Calculated properties

manganese selenide (MnSe) in P-3m1 (biaxial ε∥ = +1%, (0001) plane) was studied in mTASK, where its largest local spin magnetic moment μ_spin equals 4.558 μ_B.

SnFeLaPbO6 in Pc was studied in r2SCAN+rVV10 (remark: not the ground state), where its largest local spin magnetic moment μ_spin equals 4.043 μ_B.

Within optB88-vdW, TiMnO4 in P21/c is found to have a largest local spin magnetic moment μ_spin of 2.543 μ_B.

HfCrNaTe4 in Cm (alternating spin-up and spin-down (001) planes) was studied in r2SCAN+rVV10, where its largest local spin magnetic moment μ_spin equals 3.310 μ_B.